First-principles data

Crystal  Case  Theory  Remark  Result
gas-phase reaction Ti(C5Me5)(OMe)3 → Ti(C5Me5)H(OMe)2 + HCHO  -  PBE0-D3(BJ)  not checked against measurements  reaction enthalpy ΔH_r at T = 298 K 220.7 kJ/mol; reaction entropy at 298 K and 1 bar 159 J/(mol K)
clean (100) surface of cubic TaN after uptake of 10.4 Cl atoms/nm²  0.77 nm² cell  r2SCAN+rVV10  a rebuilt layer, which a real surface needn't reach; r2SCAN+rVV10's magnetism here may be an artefact; the slab may be too thin; the starting surface has a lower form  Φ 5.20 eV; shift in work function (ΔΦ) caused by the surface modification 2.07 eV
Ir(CH₂CHCH₂)₂_ad → Ir(CH₂CHCH₂)(CH₂CHCH)_ad + H_ad on IrSi (011) (Si-terminated, axes b < a < c)  -  harmonic transition-state theory on r2SCAN+rVV10//rev-vdW-DF2  the same calculation in rev-vdW-DF2 missed its lab check on barriers  log10 of the rate constant of the forward reaction in s⁻¹ at 200 °C 5.9; log10 of the rate constant of the forward reaction in s⁻¹ at 300 °C 7.4; log10 of the rate constant of the forward reaction in s⁻¹ at 400 °C 8.4; 300 °C reverse rate constant per site at unit coverages, log10(k/s⁻¹) 4.4
the reaction SiH2N(CH3)2* → N(CH3)2* + SiH2* on Si-terminated TiSi(210) (axes b < c < a)  -  harmonic transition-state theory on optB88-vdW//rev-vdW-DF2  the same calculation in rev-vdW-DF2 missed its lab check on barriers  log10 of the rate constant of the forward reaction in s⁻¹ at 200 °C 5.6; log10 of the rate constant of the forward reaction in s⁻¹ at 300 °C 7.0; log10 of the rate constant of the forward reaction in s⁻¹ at 400 °C 8.0; 300 °C reverse rate constant per site at unit coverages, log10(k/s⁻¹) 10.3